Compound, System, Functional, Remark, Formation energy of the charge state +1 defect from the hydrogen-passivated site [eV], Formation energy of the charge state 0 defect from the hydrogen-passivated site [eV], Formation energy of the charge state -1 defect from the hydrogen-passivated site [eV]
"unsaturated bond on a Ge atom bonded to three other Ge atoms, close to the interface of SiO2 on Ge(001)", "d = 0.7 Å into Ge from interface 1, εF at EV of Ge, vs. H2 molecules", HSE06, one site in one model; not checked against measurements, 1.26, 0.83, 0.79